Calculated properties

| Formula | Symmetry | Theory | Lowest optical phonon at the zone centre (negative if imaginary) [cm⁻¹] |
|---|---|---|---|
| Co3Ti2Ge | P6_3/mmc | SevenNet-0 (machine-learned potential) | 80.76 |
| ZrNbSi2P2 | P4mm | DFT (PBEsol) | 118.5 |
| Ag2Au4Ca | I4/mmm | PET-OMAD-S (machine-learned potential) | 46.83 |
| Ag2AuSn4 | C2/m | PET-OMat-S (machine-learned potential) | 26.52 |